1. Ni5Ag3 (space group Fmmm), -2.4% uniaxial strain along [100]: r2SCAN net magnetization 0.38 μB/atom
2. AuCuFe2O4 (space group P-6m2), +2.4% biaxial strain in the (0001) plane: r2SCAN net magnetization 1.25 μB/atom
3. CaMnTeSO₈ (space group P3m1): r2SCAN net magnetization 0.42 μB/atom
4. Cs₂IrCl₂Br₄ (space group I4/mmm): BLYP net magnetization 0.10 μB/atom
5. OsRuFe2P4 (space group Pm): r²SCAN+SOC (remark: doubtful: the run may have ended in a false, metastable or unconverged electronic or spin state) net magnetization 0.11 μB/atom
6. Co2Ga2S5 (space group P63/mmc): WC net magnetization 0.22 μB/atom
7. Sn2MnSe3S3 (space group Cm): PBEsol net magnetization 0.32 μB/atom
8. V₃ReS₆Se₂ (space group Imm2), on the lattice of Ta3ReS6Se2: r²SCAN+D3(BJ) net magnetization 0.17 μB/atom